{"formula": "reaction TaOI2(g) → TaI2(g) + O(g)", "xc": "CCSD(T)//ωB97X-D3(BJ)", "remark": "not checked against measurements; a ground state's spin is unsure", "BDE at 0 K [eV]": 8.20}
{"formula": "HfCp2Me2 adsorbed on amorphous SiO2 with 4.1 OH per nm²", "case": "coverage 0.69 per nm², intact", "xc": "rev-vdW-DF2//r2SCAN+rVV10", "remark": "the same calculation in r2SCAN+rVV10 missed its lab check; one small patch, and a learned potential made the glass; the surface is metastable, as it has a lower form", "adsorption energy, defined as E(adsorbate/surface) − E(surface) − E(free adsorbate) [eV]": -1.06}
{"formula": "θ-CuAl2", "sg": "I4/mcm", "case": "Fe on Cu's site", "xc": "RPBE", "remark": "not checked against measurements", "lowest eigenvalue of the elastic dipole tensor (positive for lattice expansion) [eV]": -3.6, "middle principal value of the elastic dipole tensor Pij (positive = expands the crystal) [eV]": -1.2, "highest principal component of the elastic dipole tensor, P_max (positive for expansion of the host) [eV]": -1.2}
{"formula": "aluminum(III) oxide", "sg": "R-3c", "case": "corundum-type structure, in tension along [2-1-10], other stresses relaxed", "xc": "r²SCAN", "remark": "past the first instability in r2SCAN", "Al-O bond length (most elongated bond of this type) under a tensile strain of 15% [Å]": 2.126, "Al-O bond length (most elongated bond of this type) under a tensile strain of 17.5% [Å]": 2.193, "Al-O bond length (most elongated bond of this type) under a tensile strain of 20% [Å]": 2.265}
{"formula": "second transition state in the aqueous cleavage of the Si-O bond of Si(CH3)(OCH3)(CH2OC(O)(C(CH3)(=CH2)))-OCH3 by OH⁻", "case": "3 further explicit waters, etchant at 1 mol/L, associative path; at this point: Si-O breaks", "xc": "ωB97M-V/SMD//B3LYP-D4", "Wiberg bond index (WBI) for the Si-O bond to the departing group": 0.16, "net atomic charge of the silicon centre from intrinsic atomic orbitals [e]": 1.64, "q_IAO(leaving O) [e]": -0.71}
{"formula": "gaseous Mo(EtCp)⁺", "case": "triplet, rearranged, cation of: (ethylcyclopentadienyl)molybdenum", "xc": "r2SCAN-D4//ωB97X-D3(BJ)", "remark": "the singlet is spin-contaminated, so the true gap is probably about twice this", "electronic energy difference (singlet minus triplet) [eV]": 0.38}
{"formula": "substitutional Si at the Hf site in amorphous HfO2 between two Pt(111) electrodes", "case": "3.2 Å from the electrode's outer plane at interface 1, in the amorphous HfO2, at a site bonded to 6 O, 9.9×10¹³ per cm²", "xc": "r²SCAN", "remark": "one site in one model", "Bader electrons gained by the electrode from the defect": -0.04, "shortest bond length of the Si atom, to O [Å]": 1.7, "Bader charge of the Si atom [e]": 3.31}
{"formula": "CCC adsorbed on Al-terminated Al3Ti(110)", "xc": "r2SCAN+rVV10//rev-vdW-DF2", "remark": "the same calculation in rev-vdW-DF2 missed its lab check", "formation energy with CH4(g) and H2(g) as reference states [eV]": 4.62}
{"formula": "gas-phase formation of Ga(CH3)2(OOH) and CH4 from Ga(CH3)3 and H2O2 by protonolysis", "xc": "PBE0-D3(BJ)//ωB97X-D3(BJ)", "remark": "the same calculation in ωB97M-V missed its lab check on activation energies", "ΔH‡(298 K) relative to separated reactants on the singlet surface [kJ mol⁻¹]": 25.5}
{"formula": "clean Si(111)-(2×2) adatom reconstruction", "case": "reaction SiH3CH3(g) → SiH2CH3* + H* (dissociative adsorption; SiH2CH3 goes to the Si rest atom and H to the Si adatom) at an adatom and the nearest rest atom (bare Si and bare Si), 1.54 nm² cell", "xc": "r2SCAN+rVV10", "remark": "this method missed its lab check on barriers", "activation barrier relative to the adsorbed state [eV]": 0.76, "ETS − E(separated reactants) [eV]": 0.45, "reverse barrier [eV]": 2.42, "effective energy barrier (largest climb from any state to any later state on the path) [eV]": 0.76}
{"formula": "gaseous NbF2Cl", "case": "name: chlorodifluoroniobium", "xc": "B2GP-PLYP-D3(BJ)//ωB97X-D3(BJ)", "remark": "not checked against measurements", "vertical IE [eV]": 8.55, "adiabatic ionization potential [eV]": 8.29, "electron affinity (vertical) [eV]": 1.14}
{"formula": "reaction Ru(acac)2(CO)* → Ru(acac)2* + CO* on Ru(0001)", "case": "acac: acetylacetonate", "xc": "rev-vdW-DF2", "remark": "this method puts whole depositions too far uphill", "reaction energy with each species adsorbed separately [eV]": -0.23}
{"formula": "gas-phase dissociative electron attachment e⁻ + SiMe3F → SiMe2F + CH3⁻", "xc": "CCSD(T)//ωB97X-D3(BJ)", "remark": "not checked against measurements", "thermochemical onset at 0 K [eV]": 4.00}
{"formula": "amorphous Si3N4 with 4.3 NH2 and 4.3 NH per nm²", "case": "reaction N-H* + MoCl5 → N-MoCl4* + HCl at a full inhibitor layer of benzotriazole (bound by benzotriazole + NH2* → C6H4N3* + NH3; 3.4 per nm²), less one molecule per cell,, 1.16 nm² cell, gas at 10 Pa", "xc": "transition-state theory on HSE06-D3(BJ)//r2SCAN+rVV10", "remark": "not checked against measurements; from a constrained structure, not a true saddle; its edge-sharing tetrahedra may be unusually reactive; one patch of a glass that a learned potential made; the products lie above the transition state; the slab has a lower form; with estimated vibrations", "log10(net TOF / s⁻¹) at 250 °C, without competing reactions": 4.1, "log10(net TOF / s⁻¹) at 400 °C, without competing reactions": 4.0, "log10(net TOF / s⁻¹) at 550 °C, without competing reactions": 3.5}
{"formula": "sinoite (disilicon dinitride oxide)", "case": "point defect P_i", "xc": "G0W0@r2SCAN + r2SCAN relaxation energies", "remark": "a lower state may be missing; the host's gap may be too narrow; not converged with the cell's size; not checked against measurements", "(0/+) donor level above the valence band [eV]": 3.10, "(-/0) acceptor level above the valence band [eV]": 4.07}
{"formula": "a-In-Ga-O (cation ratio In:Ga = 3:1)", "case": "O atom (bonded to 4 In; 3.67 Å from the defect) at an O vacancy (charge +2; the missing O was bonded to 3 In and 1 Ga; nearest metals In at 2.2 Å, Ga at 2.3 Å, In at 2.3 Å, In at 2.8 Å and Ga at 3.1 Å)", "xc": "LAK on r2SCAN geometries", "remark": "such values missed their lab check; a learned potential made the glass", "¹⁷O C_Q [MHz]": 2.01}
{"formula": "gas-phase reaction Ti(NMe2)3(iPr-amd) → Ti(NMe2)3 + iPr-amd", "case": "iPr-amd: N,N'-diisopropylacetamidinato", "xc": "r2SCAN-D4//PBE0-D3(BJ)", "remark": "not checked against measurements", "BDE_298 [kJ mol⁻¹]": 371.9}
{"formula": "amorphous Ga2O3", "case": "Ga atom (neighbours O at 1.86, 1.87, 1.88 and 1.88 Å; nearest metal Ga at 3.18 Å; 4.46 Å from the defect) at an O vacancy (charge +1; the missing O was bonded to 3 Ga; nearest metals Ga at 1.7 Å, Ga at 2.0 Å, Ga at 2.8 Å, Ga at 3.1 Å and Ga at 3.4 Å)", "xc": "r²SCAN", "remark": "a learned potential made the glass; it may ionize in a larger cell; this form is never the stable one in HSE06", "s-channel spin population in the atom's projector augmented-wave sphere [electrons]": 0.006, "p-electron spin moment of the atom within its PAW sphere [electrons]": 0.002, "d-orbital spin population in the atom's PAW sphere [electrons]": 0.000}
{"formula": "the reaction cyclo[C(CH2CH3)CH2CH2CH2CH2]* → cyclo[C(CH2CH3)CH2CH2CH2CH]* + H* on Ni(111)", "xc": "harmonic transition-state theory on r2SCAN+rVV10//rev-vdW-DF2", "remark": "the same calculation in rev-vdW-DF2 missed its lab check on barriers", "base-10 logarithm of the forward reaction rate constant in s⁻¹ at 200 °C": 10.6, "base-10 logarithm of the forward reaction rate constant in s⁻¹ at 300 °C": 11.0, "base-10 logarithm of the forward reaction rate constant in s⁻¹ at 400 °C": 11.3, "log10(k_rev/s⁻¹) at 300 °C, per site at unit coverages": 3.6}
{"formula": "the aqueous cleavage of the Si-H bond of SiH(SiH3)2-H (a cluster model of silicon) by water", "case": "4 further explicit waters, in pure water, associative path", "xc": "ωB97M-V/SMD//B3LYP-D4", "remark": "this method missed its lab check", "overall free-energy barrier ΔG‡ (25 °C, largest climb from the reactants or any earlier minimum) [kJ mol⁻¹]": 123.9, "per-bond log10 TST rate (rate in s⁻¹) in water alone at T = 25 °C": -8.9}
{"formula": "a-In-Ga-O (cation ratio In:Ga = 1:1)", "case": "O atom (neighbours Ga at 1.83 Å (which has 4 O), Ga at 1.83 Å (4 O), In at 2.27 Å (6 O)), defect-free, quenched sample 3, 1 eV broadening, energy scale calibrated to ZnO's measured peak", "xc": "LAK with a full core hole on r2SCAN geometries", "remark": "not checked against measurements; a learned potential made the glass", "O K-edge XANES peak height (absolute cross section, peak 1 of 3) [Mb]": 1.01, "peak absorption cross section at the oxygen K edge (2nd peak out of 3) [Mb]": 0.79, "σ_peak (O K-edge XAS, peak 3 of 3) [Mb]": 0.81}
{"formula": "AsGeSe", "sg": "Pnna", "case": "point defect Ta_i", "xc": "r2SCAN+rVV10", "remark": "this charge state isn't settled", "shortest Ta–Se bond length, q = +4 [Å]": 2.41, "shortest Ta–Ge bond length, q = +2 [Å]": 2.50, "shortest Ta–Ge bond length, q = +1 [Å]": 2.51, "shortest Ta–Se bond length, q = 0 [Å]": 2.46, "shortest Ta–Se bond length, q = -1 [Å]": 2.49, "shortest Ta–Se bond length, q = -3 [Å]": 2.35}
{"formula": "Ir(100) substrate with a pseudomorphic Al coating", "xc": "r2SCAN+rVV10", "remark": "this method missed its lab check on wetting", "ΔE per atom for adding monolayer 1 from unstrained bulk metal (< 0 for wetting) [eV]": -1.49, "formation energy per atom of monolayer 2 relative to the unstrained bulk metal [eV]": -0.22, "formation energy per atom of monolayer 3 relative to the unstrained bulk metal [eV]": -0.01, "Δγ for the first monolayer, bulk-metal reference [J/m²]": -3.25, "Eb per atom at 1 ML vs. free atoms (positive = bound) [eV]": 5.23, "overlayer-to-subsurface energy difference per atom, E_sub − E_surf, for the first ML capped by one substrate layer [eV]": -0.13}
{"formula": "aqueous half-reaction [WO(OH)(H2O)4]²⁺ + e⁻ ⇌ [W(OH)3(H2O)3]⁺", "xc": "LC-ωPBE-D3(BJ)/SMD//B3LYP-D4 with no outer waters and a literature proton hydration energy", "remark": "the same calculation in ωB97M-V/SMD missed its lab check; the method's mean absolute error on like measurements is 0.44 V", "standard half-cell reduction potential versus SHE [V]": -0.22}
{"formula": "low-density a-InGaZnO4 model with ρ = 5.24 g·cm⁻³", "case": "O atom (bonded to 1 In, 1 Ga and 2 Zn; 3.31 Å from the defect) at interstitial H (charge +1; as a hydroxyl; nearest metals Ga at 2.5 Å, Zn at 2.5 Å, Zn at 2.9 Å, In at 3.1 Å and In at 3.4 Å)", "xc": "r²SCAN", "remark": "such values missed their lab check; a learned potential made the glass", "¹⁷O C_Q [MHz]": 2.74, "η (EFG)": 0.41}
{"formula": "Cu adatom at a close-packed step edge on Cu(100)", "xc": "transition-state theory on r2SCAN+rVV10", "remark": "this method missed its lab check on barriers", "Γ_edge per path for hops along the step foot at 25 °C [s⁻¹]": 980000, "Γ_edge per path for hops along the step foot at 100 °C [s⁻¹]": 2.1e+07, "Γ_edge per path for hops along the step foot at 250 °C [s⁻¹]": 6.7e+08, "Γ_edge per path for hops along the step foot at 400 °C [s⁻¹]": 4.6e+09}
{"formula": "acid dissociation [WO2(C2H4NO2)(OH)2]⁻ ⇌ [WO3(C2H4NO2)(OH)]²⁻ + H⁺ in aqueous solution", "case": "ligand, in any protonation state: glycinate", "xc": "ωB97M-V/C-PCM//B3LYP-D4 with no outer waters and a literature proton hydration energy", "remark": "the same calculation in ωB97M-V/SMD missed its lab check", "pK_a at 25 °C": 17.2}
{"formula": "gaseous WF6(NHMe2)", "case": "name: (dimethylamine)hexafluorotungsten", "xc": "ωB97M-V without VV10//ωB97X-D3(BJ)", "remark": "not checked against measurements", "static isotropic electronic polarizability α_iso [Å^3]": 12.3}
{"formula": "the aqueous cleavage of the Si-O bond of Si(OH)2F-OSiH3 (a cluster model of SiO2) by acid hydrolysis with H3O⁺", "case": "2 further explicit waters, etchant at 1 mol/L, associative path", "xc": "LC-ωPBE-D3(BJ)/SMD//B3LYP-D4", "remark": "this method missed its lab check; in ωB97M-V/SMD it lies below a neighboring minimum, so is no barrier from that side; the vibrations don't confirm a saddle; probably too high, as the hydronium must stay beside the bond", "ΔG of TS2 vs. separated reactants (H transfer, 25 °C) [kJ mol⁻¹]": 71.6}
{"formula": "SiClOCH(CH2N(CH3)2)(CH3) adsorbed on Ni-terminated δ-Ni2Si(100) (axes b < a < c)", "xc": "optB88-vdW//rev-vdW-DF2", "remark": "the same calculation in rev-vdW-DF2 missed its lab check", "formation energy (against CH4(g), NH3(g), H2O(g), SiH4(g), HCl(g) and H2(g)) [eV]": 0.29}
{"formula": "tmeda adsorbed on Al/Ni-terminated NiAl(110)", "case": "tmeda: tetramethylethylenediamine", "xc": "detailed balance with unit sticking on rev-vdW-DF2", "remark": "this method missed its lab check on binding energies", "lg(k_des/s⁻¹) at T = 200 °C": 4.5, "lg(k_des/s⁻¹) at T = 300 °C": 7.0, "lg(k_des/s⁻¹) at T = 400 °C": 8.7}
{"formula": "step Al(N(CH3)2)F2* → AlF2* + N(CH3)2* on the Al/Co-terminated CoAl(110) surface", "xc": "optB88-vdW//rev-vdW-DF2", "remark": "this method puts whole depositions too far uphill", "reaction energy with each species adsorbed separately [eV]": 0.36}